formula, space group, system, method, result
InSb2Se3, P-3m1, -, rVV10, theoretical occupied-unoccupied gap 0.000 eV
ordered Sc0.625Al0.375N, R-3m, "As substitutional on N (As_N) (site 3 of 4), 12.5% As", DFT (r2SCAN), theoretical occupied-unoccupied gap 0.000 eV
silver aluminium sulfide, P3m1, "Ge substitutional on Al (Ge_Al), 25% Ge", MS-B86bl, theoretical occupied-unoccupied gap 0.000 eV
LiTaIrAl, F-43m, "neutral missing Ir atom (v_Ir), 32-atom cell", hybrid DFT (HSE06), theoretical occupied-unoccupied gap 0.000 eV; total spin magnetic moment of the cell 1 Bohr magnetons; maximum local spin moment 0.095 Bohr magnetons